First-principles data

Q: What does finite-field PBEsol give for those unreacted C-H bonds that were held in place (27 per cell) around the step O-H* + HfCl4 → O-HfCl3* + HCl on α-cristobalite SiO2(101) with 2.4 OSiMe3 and 2.4 OH per nm² (1.6 nm² cell) (remark: not checked against measurements; one of several forms of this termination; the product may have lower forms; each bond is taken as a local mode)?
A: The total integrated IR intensity of their stretching bands after the step (out-of-plane polarization) is 18 km/mol.